DFT results

low-density SiO2 glass, one Ne atom, at one cell's bottleneck, centred 2.95 Å from the nearest atom of the undisturbed glass, closest contact Ne to O 2.96 Å
functional: rev-vdW-DF2 on r²SCAN+rVV10 geometries
remark: not checked against measurements; the glass is a bond-switching model; the top is approximate, as no saddle converged
permeation energy barrier ΔE_perm (top of the easiest pathway through the glass, with the free gas as zero): -0.05 eV
diffusion activation energy ED (maximum along the most favourable pathway through the glass, measured from the most stable site): 0.03 eV

porous methylated silica glass (SiCOH) containing two CH3 groups per three Si (modeled by Si27C18O45H54), one He atom, at one cell's bottleneck, centred 2.95 Å from the nearest atom of the undisturbed glass, closest contact He to H 2.96 Å
functional: rev-vdW-DF2 on r²SCAN+rVV10 geometries
remark: not checked against measurements; the glass is a bond-switching model
permeation energy barrier ΔE_perm (top of the easiest pathway through the glass, with the free gas as zero): -0.03 eV
diffusion activation energy ED (maximum along the most favourable pathway through the glass, measured from the most stable site): 0.01 eV